First-principles data

rVV10 run on Sn2ZrS4Se2 (space group C2/m) finished: E_f = -0.7 eV/atom
GAM run on Ba2LaSbO6 (space group Fm-3m) finished: volume = 17 A^3/atom
SCAN+rVV10 run on GeSbTe3 (space group #11) (remark: doubtful) finished: mean density of states in a window of roughly ±0.2 eV centred on EF = 0.550 states/eV per atom
DFT (r2SCAN) run on LaYAl2O6 (space group #44), under 3 GPa pressure finished: distance from lanthanum to the furthest atom in its first coordination sphere = 2.939 angstrom, ΔV/V = -1.409 %
DFT (r2SCAN) run on Sc3FeO6 (space group #36), opposite spins on successive (001) layers finished: maximum local spin moment = 3.928 Bohr magnetons, energy relative to the ferromagnetically initialized state = -6.79 meV per Fe atom
rVV10 run on TiFe2Sn (space group #123) finished: E_f = -0.2 eV/atom
DFT (PBEsol) run on Sr2Au6Sn (space group #12) finished: lowest optical phonon frequency at Γ (imaginary shown as negative) = 42.76 cm⁻¹
hybrid DFT (HSE06) run on PbCd3SeTe3 (space group Pmm2), -0.5% biaxial strain in the (001) plane finished: lattice parameter a = 4.687 angstrom, b = 9.207 angstrom, c-axis length = 6.750 angstrom, volumetric mass density = 5.737 g/cc, average nearest-neighbor distance = 2.793 angstrom, shortest Se–neighbor distance in the first coordination shell = 2.687 angstrom
HSEsol run on Ir2CoPdSi2 (space group #156), biaxial ε∥ = -2%, (0001) plane finished: magnetic moment = 0.3 μ_B/atom
PET-OMat-S (machine-learned potential) run on PdSe2 (space group Pa-3), +5.4% shear strain between [110] and [001] finished: total energy per atom referenced to zero strain = 3.448 meV atom⁻¹, tangential stress = 1.032 GPa
rev-vdW-DF2 run on CdPbMg2O4 (space group Pmm2) finished: median ħω of optical transitions = 5.348 eV
PET-OMat-S (machine-learned potential) run on PbHgSSe (space group P3m1) finished: E_f = -0.2 eV/atom
DFT (PBEsol) run on In2Al2NAs3 (space group #38), sheared by +6.75% between the [100] and [001] axes (remark: doubtful: the average over energy may be far from the value at the Fermi level itself, and can even change the other way) finished: mean density of states in a window of roughly ±0.2 eV centred on EF = 0.133 states/eV per atom
SevenNet-l3i5 (machine-learned potential) run on HfNiSi3 (space group #10), biaxial ε∥ = -1.6%, (100) plane finished: volume = 15 A^3/atom
SevenNet-0 (machine-learned potential) run on CaCoNiSi2 (space group Imma) finished: bulk modulus = 108 GPa
PET-OMat-S (machine-learned potential) run on La2Zn2Cu (space group #12) finished: modulus of rigidity (Hill average) = 11.58 GPa, Young's modulus (Voigt–Reuss–Hill average) = 32.22 GPa, ν_VRH = 0.392, isotropic aggregate VP = 3.131 km s⁻¹, polycrystalline transverse sound velocity = 1.320 km s⁻¹, Debye temperature from elastic constants = 154.9 K